Computed values

Calculations on a (112)-oriented Mn2SiO4 surface (I-42d) with r2SCAN meta-GGA (remark: perhaps lowered by a distortion) yield a surface energy of 1.25 J/m2.
Calculations on Tl4In2Se5 (P2_1/c) with HSE06+D3 yield a net moment of 0.00 μB/atom.
With r2SCAN+rVV10, we obtain for ScAg3Sb2 (P4mm) a density of 7.77 g/cm³, an energy above competing phases of 30 meV/atom, a cohesive energy of 3.57 eV/atom and a states at Fermi level of 0.24 per eV per atom.
Calculations on NiV2O5 (P-1) with r2SCAN+U yield a magnetisation of 0.00 T and a lead of parallel spins over the best other order of -7 meV per magnetic atom.
Calculations on Mn2C (Pnnm) with DFT (PBEsol) yield a shear modulus of 109 GPa and a Young's modulus of 282 GPa.
With HSE06 hybrid DFT, we obtain for Ba2NiSeO6 (P6_3mc) a volume of 13.2 Å³/atom.
Calculations on BePtSe3 (Pm) with r2SCAN+rVV10 yield an energy of formation of -0.45 eV/atom.
With r2SCAN+rVV10, we obtain for Cu15Ga2Sb3 (P3) (spin-restricted) a volume of 16.1 Å³/atom.
Calculations on LaBi3O6 (Cmcm) with r2SCAN+rVV10 yield a density of 8.16 g/cm³ and a cohesive energy of 4.84 eV/atom.
Calculations on Al9P (Pm) (spin-restricted) with r2SCAN meta-GGA yield a volume of 17.3 Å³/atom.
Calculations on Mg5Se3S2 (C2) with r2SCAN+rVV10 yield an energy of formation of -1.52 eV/atom.
Calculations on Y2Zr2O2N2I3F (C2/m) with HSE06 hybrid DFT yield a computed band gap of 2.20 eV.
Calculations on TiAu2 (I4/mmm) with r2SCAN meta-GGA yield a net moment of 0.00 μB/atom.
When Fe2Co (phase not stated) is measured, the saturation magnetisation is 2.43 T (298 K, saturation induction, approximate composition). With r2SCAN meta-GGA, we obtain for Fe2Co (P-3m1) a largest atomic moment of 2.84 μB, a magnetisation of 2.48 T, a size of the spin polarisation at Fermi level of 26 % and a lead of parallel spins over the best other order of 270 meV per magnetic atom.
Calculations on Al2RuVO6 (P-1) with r2SCAN+U yield a density of 4.79 g/cm³ and an energy above competing phases of 117 meV/atom.
Calculations on Sc2GaTiO5 (P2_1/m) with r2SCAN+U yield an energy of formation of -3.04 eV/atom.